DFT results

Task: estimate the hybrid DFT (HSE06) result for an O vacancy holding one H (charge 0; as H on metal; the missing O was bonded to 2 In and 2 Zn; nearest metals Zn at 1.7 Å, Zn at 1.7 Å, In at 2.7 Å, Ga at 3.0 Å and In at 3.2 Å) in amorphous InGaZnO4 cooled from the melt at 270 K/ps (remark: not checked against measurements; a learned potential made the glass; the structure isn't a minimum in HSE06; it may ionize in a larger cell).
Answer: E(q) − [E(q+1) + E(q−1)]/2 (positive means charge state q is never stable) 1.55 eV

Q: What does hybrid DFT (HSE06) give for an O vacancy holding one H (charge 0; as H on metal; the missing O was bonded to 3 Ga; nearest metals Ga at 1.9 Å, Ga at 1.9 Å, Ga at 2.0 Å, Ga at 3.3 Å and Ga at 3.3 Å) in amorphous phase of In-Ga-Zn-O with 1:3:2 cation stoichiometry (remark: not checked against measurements; a learned potential made the glass; it may ionize in a larger cell)?
A: The E(q) − [E(q+1) + E(q−1)]/2 (positive means charge state q is never stable) is 1.01 eV.

Task: estimate the hybrid DFT (HSE06) result for an O vacancy (charge +1; the missing O was bonded to 2 In and 2 Zn; nearest metals Zn at 1.8 Å, In at 2.1 Å, Zn at 2.2 Å, In at 2.9 Å and Zn at 3.0 Å) in a-In-Zn-O (cation ratio In:Zn = 1:3) (remark: not checked against measurements; a learned potential made the glass; it may ionize in a larger cell).
Answer: E(q) − [E(q+1) + E(q−1)]/2 (positive means charge state q is never stable) 0.51 eV

Task: estimate the hybrid DFT (HSE06) result for an O vacancy (charge +1; the missing O was bonded to 2 Ga; nearest metals Ga at 1.8 Å, Ga at 1.9 Å, Ga at 2.6 Å, Ga at 3.6 Å and Ga at 3.6 Å) in Ga2O3 in the amorphous phase (remark: not checked against measurements; a learned potential made the glass; the structure isn't a minimum in HSE06).
Answer: E(q) − [E(q+1) + E(q−1)]/2 (positive means charge state q is never stable) 1.33 eV